Simulation summary

[DFT-r2SCAN] N3W2 (space group #8): magnetization M = 0.00 μB per atom
[DFT-r2SCAN] Heusler AlHfPd2 (space group #225): magnetization M = 0.00 μB per atom
[DFT-r2SCAN] HfSiO4 (space group I41/amd): magnetization M = 0.00 μB per atom
[DFT-r2SCAN] cubic perovskite BaMoO3 (space group Pm-3m): magnetization M = 0.00 μB per atom